crystal  symmetry  system  functional  remark  result
Zr2NiAs2  P6_3/mmc  -  HSE06 + spin-orbit coupling  -  undoped Seebeck coefficient with scattering by density of states (300 K) 4 μV/K; undoped Seebeck coefficient with scattering by density of states (600 K) 6 μV/K; undoped Seebeck coefficient with scattering by density of states (900 K) 5 μV/K
P-62m CaAgP(10-10) on a Fddd RuGa2(001) substrate  -  -  r2SCAN+rVV10 with HSE06 band edges  -  valence offset (film less substrate) -0.27 eV; conduction offset (film less substrate) -0.72 eV
ordered CuIn0.5Ga0.5O2  P-3m1  gallium-on-indium antisite defect, in the growth limit that most favours this defect  r2SCAN with HSE06 band edges  Its formation energy is below zero at every Fermi level, so either the crystal takes up this defect in bulk, or a competing phase that would limit it isn't listed  formation energy with Fermi level in mid gap -0.48 eV
GeAs4Se7  P-3m1  -  HSE06 + spin-orbit coupling  -  undoped Seebeck coefficient (c, 600 K) 600 μV/K; undoped Seebeck coefficient (c, 900 K) 334 μV/K
Ni2CoSe4  Cm  -  r2SCAN + spin-orbit coupling  -  magnetic anisotropy constant 0.78 MJ/m³; magnetic anisotropy energy 0.29 meV per magnetic atom
Pbcn BiVO4(010) on a P-3m1 BaMg2Sb2(0001) substrate  -  -  r2SCAN+rVV10 with HSE06 band edges  this method missed its lab check  conduction offset (film less substrate) -0.85 eV
Ti3Ir2Zn2  Cmmm  193Ir Mössbauer spectroscopy  r2SCAN  -  quadrupole splitting (Ir) 1.01 mm/s; field gradient Vzz (Ir) 6.50 ×10²¹ V/m²; field gradient's asymmetry (Ir) 0.24
ordered Cd0.2Zn0.8Te  P3m1  -  r2SCAN + spin-orbit coupling  -  undoped conductivity over relaxation time (a, 600 K) 2.5e-05 ×10¹⁸ per Ω m s; undoped conductivity over relaxation time (c, 600 K) 1.5e-05 ×10¹⁸ per Ω m s; undoped conductivity over relaxation time (c, 900 K) 0.00089 ×10¹⁸ per Ω m s
ZrFeCo  Imma  -  r2SCAN + spin-orbit coupling  -  magnetic anisotropy constant 0.57 MJ/m³; magnetic anisotropy energy 0.077 meV per magnetic atom; magnetic anisotropy field 1.9 T; magnetic hardness parameter 1.13; bound on the energy product 112 kJ/m³
K2CuFeCl6  Fm-3m  -  r2SCAN + spin-orbit coupling  -  orbital moments (spins along c, Fe) 0.040 μB; orbital moments (spins along a, Fe) 0.038 μB
TiCo5  Cmmm  -  r2SCAN + spin-orbit coupling  -  magnetic anisotropy constant 0.17 MJ/m³; magnetic anisotropy energy 0.014 meV per magnetic atom; magnetic anisotropy field 0.36 T; magnetic hardness parameter 0.39; bound on the energy product 233 kJ/m³
Mg2Ta2O7  P-1  -  r2SCAN  -  hole polaron mass 14 m_e
Na3Ca2PdO6  C2/m  -  r2SCAN  -  spin wave stiffness 436 meV Å²; exchange stiffness 1.2 pJ/m
V2FePt8  C2/m  -  r2SCAN + spin-orbit coupling  -  magnetic anisotropy constant 1.37 MJ/m³; magnetic anisotropy energy 0.46 meV per magnetic atom
Sc2MnAg  P4/mmm  -  r2SCAN + spin-orbit coupling  -  orbital moments (spins along c, Sc) 0.003 μB; orbital moments (spins along c, Mn) 0.013 μB; orbital moments (spins along a, Sc) -0.002 μB; orbital moments (spins along a, Mn) 0.011 μB
rock-salt scandium mononitride  -  nitrogen self-interstitial  r2SCAN with HSE06 band edges  -  transition level above valence band (0/-1) 0.53 eV; transition level below conduction band (0/-1) 0.39 eV